Calculated properties

[r²SCAN] Fe₂RhPt₄Cu in P4mm, no. 99: largest atomic moment = 3.31 μB, magnetisation = 0.92 T, size of the spin polarisation at Fermi level = 32 %, lead of parallel spins over the best other order = 8 meV per magnetic atom
[r²SCAN] ZrFe₂Si₂ in I4/mmm, no. 139: largest atomic moment = 2.56 μB, magnetisation = 0.00 T, size of the spin polarisation at Fermi level = 0.0 %, lead of parallel spins over the best other order = -14 meV per magnetic atom